First-principles data

Compound, Case, Theory, Remark, Average bond length around Be [Å], Displacement of the Be atom from its ideal lattice site [Å], Average first-nearest-neighbor (1NN) distance at the host site prior to substitution [Å]
bulk BAs (F-43m) in which 1.56% of the boron sites are occupied by beryllium (impurity density 5.7×10²⁰ cm⁻³), "neutral dopants in a periodic supercell, lattice constants fixed at the undoped r2SCAN values, -43m site symmetry", r2SCAN, not checked against measurements, 2.129, 0.00, 2.072